Calculated properties

PBE gives NbLiO<sub>3</sub> (C2/m) (remark: doubtful) an electron effective mass of 1.43 m0.

PBEsol gives WCdPb<sub>2</sub>O<sub>6</sub> (Imm2) (remark: doubtful) an electron effective mass of 0.45 m0.

r2SCAN gives a free-standing 2D crystal of GeBi<sub>2</sub>Te<sub>4</sub> (uniaxially strained by +1% along a shortest lattice vector) an electron effective mass of 0.11 m0.

PBEsol+D3(BJ) predicts that Cu2O (Pn-3m) (+1.2% biaxial strain in the (001) plane) has an electron effective mass of 0.90 m0. Experimentally, unstrained Cu2O (Pn-3m) has an electron mass of 0.96 m_e.